Computed values

We ran HSE06 on r2SCAN geometries on a Zn atom (bonded to 4 O; 2.44 Å from the defect) at interstitial H (charge -1; as a hydroxyl; nearest metals Zn at 2.4 Å, Zn at 2.4 Å, Zn at 2.5 Å, In at 2.7 Å and Ga at 2.8 Å) in amorphous-phase InGaZnO4 (remark: such values missed their lab check; a learned potential made the glass; metals trap two of the electrons, and in HSE06 such forms are almost never as stable as charge +1; includes a lasting rearrangement of the glass) and found that its nuclear quadrupole coupling constant C_Q of ⁶⁷Zn is 18.6 MHz.